Simulation summary

cesium niobium selenide (Cs3Nb2Se11) in P21/c
functional: r2SCAN+rVV10
formation energy: -0.93 eV/atom

LaCu4Al intermetallic in P-6m2
functional: r²SCAN
formation energy: -0.21 eV/atom

Cu5AgAl6 intermetallic in P2/m
functional: r²SCAN
formation energy: -0.13 eV/atom

La3SnN in P63/mmc
functional: r2SCAN+rVV10
formation energy: -1.15 eV/atom

La2Mg3Ni2Al intermetallic in Cm
functional: r²SCAN
formation energy: -0.31 eV/atom

Hf3Ga3Al2 in Cmcm
functional: r²SCAN
formation energy: -0.52 eV/atom

UTe2Br6 in P-1
functional: r2SCAN+rVV10
formation energy: -1.01 eV/atom

Na2CeSb2Se6 in C2/m
functional: r2SCAN+rVV10
formation energy: -1.02 eV/atom

MgCoF5 in Immm
functional: r2SCAN+U
formation energy: -2.78 eV/atom

Br6SbTl3 in P21/c
functional: r2SCAN+rVV10
formation energy: -0.84 eV/atom

Y4Rh2Ag intermetallic in R-3m
functional: r²SCAN
formation energy: -0.59 eV/atom

HfFeRuSn intermetallic in F-43m
functional: r²SCAN
formation energy: -0.34 eV/atom

V2MoAu intermetallic in P4/mmm
functional: r²SCAN
formation energy: -0.07 eV/atom

strontium gallium uranium oxide (SrGaUO5) in C2/c
functional: r2SCAN+U
formation energy: -3.10 eV/atom

Hg2TiV2S6 in C2/m
functional: r2SCAN+rVV10
formation energy: -0.95 eV/atom

yttrium hafnium silicide (YHfSi) in P4/nmm
functional: r²SCAN
formation energy: -0.68 eV/atom

yttrium manganese silicide (YMn6Si6) in P6/mmm
functional: r²SCAN
formation energy: -0.40 eV/atom

NbFeIr2 in P4/mmm
functional: r²SCAN
formation energy: -0.46 eV/atom

potassium manganese uranium sulfide (K2MnU2S6) in C2/m
functional: r2SCAN+rVV10
formation energy: -1.61 eV/atom

La12Co5Rh intermetallic in C2/m
functional: r2SCAN+rVV10
formation energy: -0.02 eV/atom

AgSn2 intermetallic in I4/mcm
functional: r²SCAN
formation energy: 0.14 eV/atom

Cu2NdO2TbTe2 in P4mm
functional: r²SCAN
formation energy: -2.01 eV/atom

rubidium barium neptunium sulfide (RbBaNpS4) in I4mm
functional: r2SCAN+rVV10
formation energy: -1.79 eV/atom

Rb3Ca2PaSe6 in C2/m
functional: r2SCAN+rVV10
formation energy: -1.86 eV/atom